Task: estimate the PBEsol ΔSCF on r2SCAN+rVV10 geometries result for a Cl atom (bonded to Ta; Cl-Ta 2.31 Å; one of 2 alike) of intact adsorbed TaCl5 on clean monoclinic HfO₂(1̄11) slab (adsorbed at a surface density of 0.76 × 10¹⁴ per cm²) (remark: not checked against measurements).
Answer: Cl 2p3/2 core-electron binding-energy shift relative to molecular TaCl₅ in the gas phase, Cl bound to Ta, mean over 5 atoms -1.77 eV

Task: estimate the rev-vdW-DF2 on r2SCAN+rVV10 geometries result for one Re atom on a free-standing pristine SnS₂ monolayer with the octahedral 1T structure (remark: not checked against measurements; a lower state that displaces an atom of the sheet isn't counted).
Answer: barrier to cross the sheet from its most stable binding site 2.12 eV

Task: estimate the HSE06 result for a nearest-neighbor Na_Mg–B_Mg pair in periclase (magnesia) (charge -1, spin 1/2, about Cs symmetry, nucleus: O with 5 Mg at 1.96 to 2.05 Å, 2.76 Å from the atom with the most spin).
Answer: p-orbital spin population in the atom's PAW sphere 0.017 electrons

Q: What does r2SCAN give for an In atom (bonded to 6 O; 3.49 Å from the defect) at an O vacancy (charge +2; the missing O was bonded to 2 In and 2 Zn; nearest metals In at 2.1 Å, In at 2.2 Å, Zn at 2.4 Å, Zn at 2.7 Å and Zn at 3.3 Å) in amorphous In-Zn mixed oxide with a molar In-to-Zn ratio of 1:1 (remark: such values missed their lab check, which had only other elements; a learned potential made the glass)?
A: The C_Q (e²qQ/h) of ¹¹⁵In is -150 MHz and the η_Q is 0.31.

Q: What does rev-vdW-DF2 give for the reaction cyclo[CH(Si)CHCHCHCH]* → (Cp)* + Si* on Co/Si-terminated CoSi2(110)?
A: The Si–C distance in the transition state, breaking bond is 2.54 Å, the abs(ν_imag) at the TS, rigid slab is 131 cm-1, the net adsorbate charge at the transition state from Bader analysis is -0.33 e and the ZPE correction to E_a,fwd is -0.06 eV.

Task: estimate the LAK on r2SCAN geometries result for an O atom (bonded to 3 In and 1 Ga; 3.14 Å from the defect) at an O vacancy holding one H (charge +1; as H on metal; the missing O was bonded to 2 In and 2 Ga; nearest metals In at 1.9 Å, Ga at 2.0 Å, In at 2.1 Å, Ga at 2.9 Å and Ga at 3.6 Å) in amorphous In-Ga mixed oxide with a molar In-to-Ga ratio of 2:1 (remark: such values missed their lab check; a learned potential made the glass; includes a lasting rearrangement of the glass).
Answer: nuclear quadrupole coupling constant C_Q of ¹⁷O 3.21 MHz

Task: estimate the r2SCAN+rVV10 result for the band of the umbrella of CH3 bonded to Si (8 modes per cell) on α-cristobalite SiO2(101) with 4.9 Si-CH3 per nm² (1.6 nm² cell) (remark: not checked against measurements).
Answer: IR intensity per cell from the dynamic dipole normal to the surface 170 km/mol

Q: What does r2SCAN give for cleavage through a sheet of Ga on Ru sites in the (0001) plane of Ru [P63/mmc] (3.95 Ga per nm² or 1 per 4 primitive cells of the plane, neutral cell, cut between atomic planes 2.13 Å apart) (remark: r2SCAN probably overstates the clean faces' magnetism)?
A: The traction at a rigid opening displacement of 2.2 Å is 6.44 GPa.

Task: estimate the PBEsol result for the band of the Si-H stretch of SiH bonded to three Si (2 modes per cell) beside the reacting site before the step SiH3Cl(g) → SiH3* + Cl* (at two bonded surface atoms (bare Si and bare Si)) on otherwise H-covered Si(110) (1.3 nm² cell) (remark: not checked against measurements).
Answer: IR intensity per cell from the dynamic dipole normal to the surface 14 km/mol

Q: What does HSE06 give for a C atom (bonded to 1 C at 1.31 Å and 2 Si at 1.83 Å; bonded to the added C; 6.0 Å into the 4H-SiC from the interface at the Si face (0001) of 4H-SiC) at interstitial C (charge +1; spin moment 1 μB; 6.8 Å into the 4H-SiC from the interface at the Si face (0001) of 4H-SiC) in a stack of SiO₂/4H-SiC structure with polar interfaces (remark: one small model of the interface)?
A: The q_C (IAO, ground state) is -0.47 e.

Task: estimate the LAK on r2SCAN geometries result for an In atom (bonded to 5 O; 2.68 Å from the defect) at interstitial H (charge +1; as a hydroxyl; nearest metals Zn at 2.4 Å, Zn at 2.5 Å, In at 2.7 Å, In at 2.7 Å and Zn at 3.0 Å) in amorphous In-Zn mixed oxide with a molar In-to-Zn ratio of 1:2 (remark: such values missed their lab check, which had only other elements; a learned potential made the glass).
Answer: C_Q (e²qQ/h) of ¹¹⁵In 134 MHz

Q: What does r2SCAN on r2SCAN+rVV10 geometries give for a Si atom (bonded to 3 H and N, and to N of the surface) of intact adsorbed SiH3(NiPr2) on clean c-TaN(100) with a distorted structure (adsorbed at a surface density of 0.65 × 10¹⁴ per cm²) (remark: the thin slab distorts; the surface is metastable, as it has a lower form; at best metastable, as a reacted form is lower)?
A: The ground-state QTAIM charge of Si is 2.83 e, the q_Bader(Si) with the core hole (hole charge included) is 2.09 e and the change in adsorbate Bader electron population from the ground state to the core-hole state (overestimates electron transfer) is 0.76.

Q: What does TASK on r2SCAN geometries give for InAlP₂ (P-4m2) with 6.25% of the P sites occupied by O (1.4×10²¹ cm⁻³) (chemically ordered alloy, periodic neutral impurities, r2SCAN lattice of the undoped host, spin-orbit coupling neglected) (remark: not checked against measurements)?
A: The calculated centroid of the second-lowest majority-spin impurity band in the band gap, measured from the valence band maximum is 2.25 eV, the calculated bottom of the second majority-spin impurity band from the bottom of the gap, above the valence-band edge is 2.13 eV, the calculated top of the second-lowest majority-spin impurity band in the gap above the valence band edge is 2.42 eV, the filling of the second-lowest majority-spin impurity band in the gap is 0.0 %, the share on O of the second-lowest majority-spin impurity band in the gap is 4 % and the 2nd-lowest majority-spin in-gap IB weight on O's neighbors is 47 %.

Q: What does HSE06 ΔSCF give for an Al atom (bonded to 1 O at 1.82 Å, 1 C at 2.04 Å and 2 Al at 2.49 to 2.52 Å; 1.2 Å from the defect's centre; 1.2 Å into the amorphous Al2O3 from the interface at the C face (000-1) of 4H-SiC) at an O vacancy (charge -2; 1.8 Å into the amorphous Al2O3 from the interface at the C face (000-1) of 4H-SiC) in a stack of Al₂O₃/4H-SiC(0001) interface (remark: atoms' shifts narrowly missed their lab check; one small model of the interface; the frozen core made Al's shifts 12% off in test molecules)?
A: The Al 2p core-level shift (CLS) referenced to the same atom in the defect-free cell is -3.37 eV.

Q: What does HSE06 on r2SCAN geometries give for an H atom (neighbours In at 2.02 Å (which has 5 O), Zn at 2.02 Å (3 O), In at 2.09 Å (4 O); nearest O at 2.43 and 2.54 Å) at an O vacancy with one H 2.0 Å away (charge 0; as H on metal; the missing O was bonded to 2 In and 2 Zn; the metals nearest to the vacant site are In at 2.1 Å, In at 2.2 Å, Zn at 2.2 Å, Zn at 2.4 Å and Zn at 3.4 Å) in non-crystalline In–Ga–Zn oxide with [In]:[Ga]:[Zn] = 2:1:1 (remark: not checked against measurements; a learned potential made the glass; it may ionize in a larger cell; this form is never the stable one in HSE06)?
A: The ¹H isotropic hyperfine parameter a is 52.8 MHz, the principal value of A(¹H) with the smallest magnitude is 49.3 MHz, the ¹H hyperfine interaction along the principal axis of second-strongest coupling is 50.0 MHz and the principal value of A(¹H) with the largest magnitude is 59.1 MHz.

Q: What does rev-vdW-DF2 give for the reaction TiI₄* → TiI₃* + I* on Al-terminated Al₃Ti(110) precovered with 3.6 CH₃CH(CH₂)CH₃ per nm² (supercell area of 1.4 nm²) (remark: this method missed its lab check on clean surfaces' barriers; it may split as it lands)?
A: The energy barrier for the surface reaction from the adsorbed initial state is 0.99 eV.

Task: estimate the r2SCAN result for In-for-Ru substitution in amorphous Ru₇₀Ta₃₀ (avg. over sites) (remark: this method missed its lab check; a learned potential made the glass; only 2 sites gave a value; sites were chosen for an easy hop of the host's atom).
Answer: difference in vacancy-mediated diffusion activation energy from Ru self-diffusion, taken as barrier difference less vacancy binding energy -1.19 eV

Q: What does ωB97M-V/SMD//B3LYP-D4 give for the transition state in the aqueous cleavage of the Al-N bond of Al(OH)2(H2O)-NH2 (a cluster model of AlN) by acid hydrolysis with H3O⁺ (3 further explicit waters, etchant at 1 mol/L, hydrolysis; at this point: Al-N breaks and H transfer)?
A: The Al-N WBO (bond to leaving group) is 0.12, the intrinsic atomic orbital partial charge on the central aluminum atom is 1.57 e and the intrinsic atomic orbital (IAO) charge of the departing nitrogen is -0.84 e.

Q: What does PBEsol ΔSCF on r2SCAN+rVV10 geometries give for an N atom (bonded to 3 Si, and to Zn of the surface) of intact adsorbed trisilylamine on hydroxylated wurtzite ZnO(0001) (5.6 bridging OH/nm²) (adsorbed at a surface density of 0.92 × 10¹⁴ per cm²) (remark: its lab check passed, but had no case like this; the slab has an unscreened polarization field; the slab's own field lowers the top's lines by roughly 0.2 eV against the substrate's; at best metastable, as a reacted form is lower; a bond of the surface opens)?
A: The N 1s core ionization energy (relative to the vacuum level of the surface with no adsorbate, calibrated using one experimental peak) is 401.26 eV.

Q: What does binary-encounter-Bethe (BEB) theory on G0W0 levels//ωB97X-D3(BJ) give for gaseous SiHCl2 (name: dichlorosilyl radical) (remark: this method missed its lab check)?
A: The maximum total electron-impact ionization cross section is 10.4 Å².

Task: estimate the HSE06 ΔSCF on r2SCAN geometries result for an O atom (of a hydroxyl; neighbours Zn at 1.99 Å (which has 4 O), Zn at 2.07 Å (4 O), In at 2.17 Å (5 O); H at 1.022 Å; 1.02 Å from the defect) at interstitial H (charge +1; as a hydroxyl; nearest metals Zn at 2.4 Å, Zn at 2.5 Å, Zn at 2.5 Å, Zn at 2.6 Å and In at 2.7 Å) in amorphous In-Zn mixed oxide with a molar In-to-Zn ratio of 1:5 (remark: a learned potential made the glass; without the cell's charged background, about 0.2 eV higher per unit of positive charge).
Answer: O 1s core-level binding energy shift relative to the O average in the defect-free film 1.34 eV

Q: What does RPBE//rev-vdW-DF2 give for H₂ adsorbed on a (211) iridium surface already carrying 2.2 ethylcyclopentadienyl ligands per square nanometer (supercell area of 1.82 nm²) (remark: the same calculation in rev-vdW-DF2 missed its lab check on clean surfaces; an adsorbed state may be short-lived; it may split as it lands; the clean surface's cell may differ in width)?
A: The ΔE_ads relative to the clean surface (positive = weaker adsorption) is 0.03 eV.

Task: estimate the r2SCAN result for an O atom (bonded to 4 In; 3.08 Å from the defect) at an O vacancy holding two H (charge +2; as one H on metal and a hydroxyl; the missing O was bonded to 2 In and 1 Zn; nearest metals Zn at 1.9 Å, In at 2.3 Å, In at 2.5 Å, Zn at 2.7 Å and In at 3.4 Å) in amorphous In-Zn oxide (In:Zn = 5:1) (remark: such values missed their lab check; a learned potential made the glass).
Answer: nuclear quadrupole coupling constant C_Q of ¹⁷O 2.35 MHz and η_Q 0.78

Q: What does HSE06 on r2SCAN+rVV10 geometries give for non-polar orthorhombic (Pbcn) Hf0.75Zr0.25O2 with Si on 3.12% of the cation sites (stress-free, one quasi-random Hf23Zr8SiO64 cell) (remark: not checked against measurements)?
A: The energy of the highest filled state with respect to the polar Pca2_1 phase's, with the anions as the alignment reference is -0.27 eV and the conduction-band offset relative to the polar Pca21 phase (anion-aligned) is -0.02 eV.

Task: estimate the HSE06 result for HfAu3 [Pmmn] (with the a axis shorter than b) (remark: not checked against measurements).
Answer: ballistic conductance per unit area across the (001) plane 0.346 ×10¹⁵ S/m², ballistic conductance per unit area across the (100) plane 0.475 ×10¹⁵ S/m², ballistic conductance per unit area across the (010) plane 0.680 ×10¹⁵ S/m², ballistic conductance per unit area across the (110) plane 0.536 ×10¹⁵ S/m², ballistic conductance per unit area across the (101) plane 0.445 ×10¹⁵ S/m² and ballistic conductance per unit area across the (011) plane 0.530 ×10¹⁵ S/m²

Task: estimate the r2SCAN+rVV10 with HSE06 band edges result for the Co_Mg defect in ordered Mg₀.₅Zn₀.₅Se [P4̄m2, #115] (ordered alloy, at the chemical-potential limit that minimizes the defect formation energy, μ_Co = 0 eV and μ_Mg = -2.31 eV referenced to the elements) (remark: not checked against measurements).
Answer: defect formation energy of the +1 charge state for E_F at the valence band edge -0.20 eV, defect formation energy of the 0 charge state for E_F at the valence band edge 0.07 eV, defect formation energy of the -1 charge state for E_F at the valence band edge 2.75 eV and formation energy for E_F in the middle of the band gap 0.07 eV

Q: What does DD-r2SCAN + one-dimensional multiphonon theory with HSE06 coupling give for the Br_O defect in monoclinic gallia (O site in a shell of 3 Ga, mean radius 1.91 Å, charge states +2 and +1 with net moments of 1 μB and 0 μB respectively) (remark: one charge is never the lowest (negative U); the host also self-traps holes; from an extrapolated curve; the repulsion is overstated; such values missed their lab check badly, and real capture can be far faster)?
A: The hole-capture cross section of the +1 charge state at 300 K, direct multiphonon process is 2e-19 cm².

Task: estimate the r2SCAN ΔSCF result for a metal with a share of the trapped electrons at an O vacancy holding one H (charge -1; with two electrons trapped on metals) in non-crystalline In–Ga–Zn oxide with [In]:[Ga]:[Zn] = 1:3:2 (remark: not checked against measurements; a learned potential made the glass; without the cell's charged background, about 0.2 eV higher per unit of positive charge; some sites may ionize in a larger cell; some sites include a lasting rearrangement of the glass; most sites are probably less stable than at charge +1).
Answer: lowest shift in Zn 2p core-electron binding energy (ΔCEBE) among 11 zinc sites, measured from the zinc mean in the defect-free film -0.83 eV, Zn 2p core-level binding energy shift relative to the Zn average in the defect-free film (maximum over 11 sites where the atom is Zn) 0.41 eV, Zn 2p BE shift vs. the defect-free film's Zn mean (average of the 3 sites with 2 O as bonded neighbors) 0.38 eV and Zn 2p BE shift vs. the defect-free film's Zn mean (average of the 8 sites with 3 O as bonded neighbors) -0.34 eV

Task: estimate the r2SCAN result for iridium monosilicide (IrSi) [Pnma, #62] (structure type MnP, b < a < c, shear plane (100), shear direction [010], all other σ_ij = 0).
Answer: shortest Ir–Si bond length at peak stress among bonds present in the unstrained crystal 2.37 Å, maximum Ir–Si bond length at peak stress (bonds as defined in the unstrained crystal) 2.92 Å, smallest silicon–silicon separation at maximum stress between atoms that were neighbours at zero strain 2.57 Å, largest separation of initially neighboring silicon atoms at the highest stress reached 2.76 Å, smallest iridium–iridium separation at maximum stress between atoms that were neighbours at zero strain 2.87 Å and largest separation of initially neighboring iridium atoms at the highest stress reached 2.87 Å

Q: What does DD-PBE0 give for H interstitial in an amorphous In-Mg mixed oxide (In:Mg = 5:1 by moles of metal) (remark: a learned potential made the glass; not checked against measurements; in r2SCAN it would probably ionise first at some sites)?
A: The standard deviation over sites of the lowest single-hop migration barrier for H moving between metal atoms, charge state -1 is 0.46 eV.

Task: estimate the result of a mean-field microkinetic model on rev-vdW-DF2 (worse than guessing on published processes) for thermal ALD of CuAl2 on Al/Cu-terminated θ-CuAl2(101) from Cu(dmap)2, then Al(CH3)3 (doses: 10 Pa for 2 s then 100 Pa for 10 s, with 5 s purges, dmap: 1-dimethylamino-2-propoxide) (remark: this model missed its lab check; the precursor already loosens a ligand as it lands; the model has no sink for the precursor's carbon, so any that stays limits growth; saturation is unsure, as dense layers rebuild the surface; no growth of CuAl2, with solid Al2O3 favoured; that may be false, as this functional puts deposition too far uphill; the co-reactant alone keeps depositing its own metal; not yet steady).
Answer: net number of Al atoms deposited per unit area per cycle at 300 °C 0.062 atoms/nm² and net number of Cu atoms deposited per unit area per cycle at 300 °C 0.11 atoms/nm²

Task: estimate the r2SCAN molecular dynamics result for the recoil ejection of Mo from the surface of molybdenum (100) (clean starting surface, added nitrogen coverage 7.6 nm⁻²) (Mo given 7.991 eV along the outward surface normal, 9 Mo-Mo and 4 Mo-N bonds to the rest of the surface, Δz = 0.35 Å below the highest atom, 0.79 nm² cell, 0 K, single run).
Answer: magnetisation integrated within the Mo's atomic spheres at t = 14.45 fs 1.64 Bohr magnetons, magnetisation integrated within the Mo's atomic spheres at t = 26.89 fs 2.68 Bohr magnetons, magnetisation integrated within the Mo's atomic spheres at t = 43.38 fs 3.35 Bohr magnetons, magnetisation integrated within the Mo's atomic spheres at t = 63.03 fs 4.02 Bohr magnetons, magnetisation integrated within the Mo's atomic spheres at t = 88.29 fs 4.37 Bohr magnetons and magnetisation integrated within the Mo's atomic spheres at t = 119.17 fs 4.45 Bohr magnetons